{"formula": "Hf4ZrSTe9", "case": "neutral Hf vacancy (site 2 of 4) in a sheet, 30-atom cell", "xc": "rev-vdW-DF2", "remark": "doubtful", "work function [eV]": 5.15}
{"formula": "Ag1 Cu2 Mg1", "sg": "I4̄m2", "case": "(100) face, 9.6 Å thick layer", "xc": "HSE06", "work function [eV]": 3.84}
{"formula": "Cr1 Hf1 P1", "case": "film with its surfaces parallel to the (001) planes, thickness ~8 Å, Fe replacing the outermost Hf atoms", "xc": "r2SCAN", "remark": "doubtful", "work function [eV]": 4.44}
{"formula": "Hf2 Si1 Zn1", "case": "film with its surfaces parallel to the (010) planes, thickness ≈ 9 Å, indices referred to the ordered cell", "xc": "HSE03", "work function [eV]": 3.99}
{"formula": "Au1 Cu1 Hf1 In1", "case": "film with its surfaces parallel to the (110) planes, ca. 9 Å thick", "xc": "vdW-DF3-opt1", "work function [eV]": 4.69}
{"formula": "Ag1 Al4 Co2", "sg": "R3m", "case": "(112̄0) face, 4.2 Å thick layer", "xc": "PBEsol", "work function [eV]": 4.23}
{"formula": "MoPtPdNi", "sg": "P4mm", "case": "(110) surface, 3.8 Å film", "xc": "r2SCAN+rVV10", "work function [eV]": 4.90}
{"formula": "Fe5 Ni2 Pd1 Pt2", "sg": "P4/mmm", "case": "(110) face, 5.6 Å thick layer", "xc": "HSE06", "work function [eV]": 4.61}
{"formula": "Co1 Sn4", "sg": "I4₁/acd", "case": "(110) face, 8.7 Å thick layer", "xc": "r2SCAN", "work function [eV]": 4.39}
{"formula": "NbW4Mo", "sg": "Amm2", "case": "(110) surface, 7.8 Å film", "xc": "r2SCAN+SOC", "work function [eV]": 4.25}
{"formula": "TaAsTe", "sg": "Immm", "case": "(001) surface, 12.9 Å film", "xc": "HSE06", "work function [eV]": 4.88}
{"formula": "Ag1 Ba2", "sg": "I4/mmm", "case": "(100) face, 12.2 Å thick layer", "xc": "PBEsol", "work function [eV]": 2.72}